Compound, System, Functional, Remark, "log10(r_net / s⁻¹) per site at 150 °C, competing reactions neglected", "log10(r_net / s⁻¹) per site at 250 °C, competing reactions neglected", "log10(r_net / s⁻¹) per site at 350 °C, competing reactions neglected"
amorphous SiO₂ film surface with an areal OH density of 4.1/nm², "reaction O-[C3H9Si]* + Ru(dmpd)2 → O-Ru(dmpd)* + [C3H9Si]dmpd (Ru(dmpd)2 = bis(2,4-dimethylpentadienyl)ruthenium) at a full inhibitor layer of (dimethylamino)trimethylsilane (bound by SiMe3(NMe2) + H* → SiC3H9* + C2H7N; 2.8 per nm²), 1.45 nm² cell, gas at 10 Pa", transition-state theory on rev-vdW-DF2//r²SCAN+rVV10, "not checked against measurements; from a constrained structure, not a true saddle; one patch of a glass that a learned potential made; the final products' energy is unknown; the slab has a lower form; with estimated vibrations", -53.5, -43.6, -36.8
clean Ru(0001), "reaction [C2F3O2]* + Ru(tmm)(CO)3 → [C2F3O2]Ru(tmm)(CO)2* + CO (Ru(tmm)(CO)3 = tricarbonyl(trimethylenemethane)ruthenium) at a full inhibitor layer of CF3COOH (bound by CF3COOH → C2O2F3* + ½ H2; 6.3 per nm²), less one molecule per cell,, 1.57 nm² cell, gas at 10 Pa", transition-state theory on rev-vdW-DF2//r²SCAN+rVV10, not checked against measurements; a higher saddle may lie on the way; an unconfirmed saddle; the separated products may be too high; with estimated vibrations, -31.8, -26.0, -22.0
a-Si₃N₄ surface bearing 4.3 NH₂ groups and 4.3 NH groups per nm², "reaction [C5H9O2]* + Mo(CO)6 → [C5H9O2]Mo(CO)5* + CO at a full inhibitor layer of pivalic acid (bound by tBuCOOH + NH2* → C5H9O2* + NH3; 3.4 per nm²), 1.16 nm² cell, gas at 10 Pa", transition-state theory on r²SCAN+rVV10, "not checked against measurements; from a constrained structure, not a true saddle; its edge-sharing tetrahedra may be unusually reactive; one patch of a glass that a learned potential made; the slab has a lower form; with estimated vibrations", -17.2, -13.9, -11.7